compound	system	theory	remark	kinetic energy of the SiCl2 along the normal (at 6.83 fs) [eV]	kinetic energy of the SiCl2 along the normal (at 13.76 fs) [eV]	kinetic energy of the SiCl2 along the normal (at 20.9 fs) [eV]	kinetic energy of the SiCl2 along the normal (at 29.68 fs) [eV]	kinetic energy of the SiCl2 along the normal (at 37.76 fs) [eV]	kinetic energy of the SiCl2 along the normal (at 47.78 fs) [eV]
reconstructed amorphous SiO$_{2}$ surface with free OH, with 4.1 HCl/nm² added	recoil ejection of SiCl2 from the surface, SiCl$_{2}$ with 2 Si-O bonds to the surface given 32.21 eV of translational energy straight out along the normal, its Si starting 1.29 Å under the highest atom, single run in a 1.45 nm² cell at 0 K	r²SCAN molecular dynamics	a learned potential made the glass	29.38	24.90	20.76	17.61	15.98	14.84